## tetragonal spinel cobalt manganite
r2SCAN+U results
remark: the magnetic order is undecided
magnetic moment per atom: 0.00 Bohr magnetons per atom
experiment: CoMn2O4 (spinel): saturation moment per atom 0.014 μB (4 K)

## InTe₈Zr₄ [R3̄m]
r²SCAN results
magnetic moment per atom: 0.00 Bohr magnetons per atom

## Fe₄O₁₁Sr₄ [Cmmm]
r²SCAN results
magnetic moment per atom: 0.00 Bohr magnetons per atom

## As₂MgNi₅ [I4/mmm]
r²SCAN results
magnetic moment per atom: 0.00 Bohr magnetons per atom